Calculated properties

Calculations on B4 N4 Zn1 (space group P-3m1, trigonal) with r²SCAN yield a reflectance difference between polarizations at 633 nm of 7 points.
Calculations on B4 C4 La1 Y1 (space group P4/mbm, tetragonal) with r²SCAN yield a reflectance difference between polarizations at 633 nm of 9 points, an avg. imaginary dielectric constant from band-to-band transitions (800–2500 nm) of 7.1, an average C$_{abs}$/V of a small sphere in water (λ = 700–1350 nm) of 19.8 μm² per μm³ and an average C$_{abs}$/V of a small sphere in water (λ = 400–700 nm) of 18.7 μm² per μm³.
With r²SCAN, we obtain for Ba2 N4 Th3 (space group P-3m1, trigonal) a reflectance difference between polarizations at 633 nm of 17 points and an a* minus b* in the CIE L*a*b* colour space of 13.
Calculations on In2SnSe3 (space group P-3m1) with r2SCAN+rVV10 yield a reflectance difference between polarizations at 633 nm of 2 points and an a* minus b* in the CIE L*a*b* colour space of 6.0.
With r²SCAN, we obtain for Bi1 Ca4 O3 (space group P6$_3$/mmc, hexagonal) a reflectance difference between polarizations at 633 nm of 34 points.
With r²SCAN, we obtain for Y3S3Cl (space group Pm-3m) a reflectance difference between polarizations at 633 nm of 0 points, an avg. imaginary dielectric constant from band-to-band transitions (800–2500 nm) of 1.6, an average C$_{abs}$/V of a small sphere in water (λ = 700–1350 nm) of 38.0 μm² per μm³ and an average C$_{abs}$/V of a small sphere in water (λ = 400–700 nm) of 12.1 μm² per μm³.
Calculations on Hf8 Li3 Mg1 N16 Zr4 (space group I4/mmm, tetragonal) with r²SCAN yield a reflectance difference between polarizations at 633 nm of 13 points, an avg. imaginary dielectric constant from band-to-band transitions (800–2500 nm) of 0.3, an average C$_{abs}$/V of a small sphere in water (λ = 700–1350 nm) of 36.2 μm² per μm³ and an average C$_{abs}$/V of a small sphere in water (λ = 400–700 nm) of 8.8 μm² per μm³.
With r²SCAN, we obtain for Li2 N4 Zr3 (space group P-3m1, trigonal) a reflectance difference between polarizations at 633 nm of 6 points and an a* minus b* in the CIE L*a*b* colour space of -20.
With r²SCAN, we obtain for B15 H2 La2 Sr1 (space group I4/mmm, tetragonal) a reflectance difference between polarizations at 633 nm of 2 points, an avg. imaginary dielectric constant from band-to-band transitions (800–2500 nm) of 13.6, an average C$_{abs}$/V of a small sphere in water (λ = 700–1350 nm) of 24.8 μm² per μm³ and an average C$_{abs}$/V of a small sphere in water (λ = 400–700 nm) of 7.8 μm² per μm³.
Calculations on Ca3 O8 Sc4 (space group P4$_3$32, cubic) with r²SCAN yield a reflectance difference between polarizations at 633 nm of 0 points, an avg. imaginary dielectric constant from band-to-band transitions (800–2500 nm) of 2.4, an average C$_{abs}$/V of a small sphere in water (λ = 700–1350 nm) of 44.3 μm² per μm³ and an average C$_{abs}$/V of a small sphere in water (λ = 400–700 nm) of 5.3 μm² per μm³.
Calculations on LaNb2O6 (space group Pmma) with r²SCAN yield a reflectance difference between polarizations at 633 nm of 6 points.
Calculations on CaYHf2N4 (space group Imma) with r²SCAN yield a reflectance difference between polarizations at 633 nm of 1 points, an avg. imaginary dielectric constant from band-to-band transitions (800–2500 nm) of 0.8, an average C$_{abs}$/V of a small sphere in water (λ = 700–1350 nm) of 35.4 μm² per μm³ and an average C$_{abs}$/V of a small sphere in water (λ = 400–700 nm) of 4.3 μm² per μm³.
Calculations on N5 O2 Sc7 (space group C2/m, monoclinic) with r²SCAN yield a reflectance difference between polarizations at 633 nm of 8 points, an avg. imaginary dielectric constant from band-to-band transitions (800–2500 nm) of 2.1, an average C$_{abs}$/V of a small sphere in water (λ = 700–1350 nm) of 39.5 μm² per μm³ and an average C$_{abs}$/V of a small sphere in water (λ = 400–700 nm) of 6.5 μm² per μm³.
With r2SCAN+rVV10, we obtain for Cu3 Ge4 Li8 Zn1 (space group P-43m, cubic) a reflectance difference between polarizations at 633 nm of 0 points and an a* minus b* in the CIE L*a*b* colour space of 71.
Calculations on Hf1 N1 (space group P6$_3$/mmc, hexagonal) with r²SCAN yield a reflectance difference between polarizations at 633 nm of 13 points, an avg. imaginary dielectric constant from band-to-band transitions (800–2500 nm) of 29.0, an average C$_{abs}$/V of a small sphere in water (λ = 700–1350 nm) of 2.7 μm² per μm³ and an average C$_{abs}$/V of a small sphere in water (λ = 400–700 nm) of 24.8 μm² per μm³.
Calculations on Mg1 N16 Sc6 Ti8 Zn1 (space group P222, orthorhombic) with r²SCAN yield a reflectance difference between polarizations at 633 nm of 1 points, an avg. imaginary dielectric constant from band-to-band transitions (800–2500 nm) of 5.3, an average C$_{abs}$/V of a small sphere in water (λ = 700–1350 nm) of 23.2 μm² per μm³ and an average C$_{abs}$/V of a small sphere in water (λ = 400–700 nm) of 10.4 μm² per μm³.
Calculations on P1 Se1 Sn2 (space group R-3m, rhombohedral) with r²SCAN yield a reflectance difference between polarizations at 633 nm of 1 points, an avg. imaginary dielectric constant from band-to-band transitions (800–2500 nm) of 4.0, an average C$_{abs}$/V of a small sphere in water (λ = 700–1350 nm) of 5.5 μm² per μm³ and an average C$_{abs}$/V of a small sphere in water (λ = 400–700 nm) of 8.3 μm² per μm³.
With r²SCAN, we obtain for Ca1 O2 Sc1 (space group Fd-3m, cubic) a reflectance difference between polarizations at 633 nm of 0 points, an avg. imaginary dielectric constant from band-to-band transitions (800–2500 nm) of 7.5, an average C$_{abs}$/V of a small sphere in water (λ = 700–1350 nm) of 6.5 μm² per μm³ and an average C$_{abs}$/V of a small sphere in water (λ = 400–700 nm) of 65.8 μm² per μm³.
With r²SCAN, we obtain for Nb2 O6 W1 (space group P4$_2$/mnm, tetragonal) a reflectance difference between polarizations at 633 nm of 46 points.
Calculations on B1 C2 Li3 (space group C2/m, monoclinic) with r²SCAN yield a reflectance difference between polarizations at 633 nm of 74 points.
With r²SCAN, we obtain for Bi3 Li4 (space group Immm, orthorhombic) (wavelength: 633, thickness: 10) a reflectance difference between polarizations at 633 nm of 85 points.
Calculations on Ca4 N3 Zr1 (space group R-3m, rhombohedral) with r²SCAN yield a reflectance difference between polarizations at 633 nm of 20 points, an avg. imaginary dielectric constant from band-to-band transitions (800–2500 nm) of 7.7, an average C$_{abs}$/V of a small sphere in water (λ = 700–1350 nm) of 21.9 μm² per μm³ and an average C$_{abs}$/V of a small sphere in water (λ = 400–700 nm) of 13.9 μm² per μm³.
With r²SCAN, we obtain for Mg1 O12 Sn6 (space group R-3, rhombohedral) a reflectance difference between polarizations at 633 nm of 2 points, an avg. imaginary dielectric constant from band-to-band transitions (800–2500 nm) of 2.4, an average C$_{abs}$/V of a small sphere in water (λ = 700–1350 nm) of 30.9 μm² per μm³ and an average C$_{abs}$/V of a small sphere in water (λ = 400–700 nm) of 2.9 μm² per μm³.
With r²SCAN, we obtain for MgPdSn (space group F-43m) a reflectance difference between polarizations at 633 nm of 0 points.
With r²SCAN, we obtain for Ca2 Na7 Pd1 (space group P4/mmm, tetragonal) a reflectance difference between polarizations at 633 nm of 3 points, an avg. imaginary dielectric constant from band-to-band transitions (800–2500 nm) of 11.9, an average C$_{abs}$/V of a small sphere in water (λ = 700–1350 nm) of 1.9 μm² per μm³ and an average C$_{abs}$/V of a small sphere in water (λ = 400–700 nm) of 115.9 μm² per μm³.
Calculations on Na1 S1 Sr1 (space group P4/nmm, tetragonal) with r²SCAN yield a reflectance difference between polarizations at 633 nm of 40 points and an a* minus b* in the CIE L*a*b* colour space of 5.0.
Calculations on Al3 Li2 O6 Pt1 (space group R-3m, rhombohedral) with r²SCAN yield a reflectance difference between polarizations at 633 nm of 3 points, an avg. imaginary dielectric constant from band-to-band transitions (800–2500 nm) of 2.8, an average C$_{abs}$/V of a small sphere in water (λ = 700–1350 nm) of 21.3 μm² per μm³ and an average C$_{abs}$/V of a small sphere in water (λ = 400–700 nm) of 13.9 μm² per μm³.
Calculations on half-Heusler MgCuSn (wavelength: 633, thickness: 10) with GGA-PBEsol yield a reflectance difference between polarizations at 633 nm of 0 points and an a* minus b* in the CIE L*a*b* colour space of 28.
With GGA-PBEsol, we obtain for NaSc3S4 (space group R-3m) (wavelength: 633, thickness: 10) a reflectance difference between polarizations at 633 nm of 27 points.
Calculations on F24 Ge4 Hg9 Y2 (space group P-1, triclinic) (wavelength: 633, thickness: 10) with r2SCAN+D4 yield a reflectance difference between polarizations at 633 nm of 70 points.
Calculations on Nd2BiHfO4 (space group P4/mmm) with r²SCAN yield a reflectance difference between polarizations at 633 nm of 36 points and an a* minus b* in the CIE L*a*b* colour space of 38.
With r²SCAN, we obtain for LiMgGa10O16 (space group C2221) (wavelength: 633, thickness: 10) a reflectance difference between polarizations at 633 nm of 0 points, an average C$_{abs}$/V of a small sphere in water (λ = 400–700 nm) of 1.0 μm² per μm³, an average C$_{abs}$/V of a small sphere in water (λ = 700–1350 nm) of 24.7 μm² per μm³ and an avg. imaginary dielectric constant from band-to-band transitions (800–2500 nm) of 0.2.